Mg2Zn2S3Te in R3m, +0.75% biaxial strain in the (0001) plane; SevenNet-l3i5 (machine-learned potential); V/N: 24 Å3/atom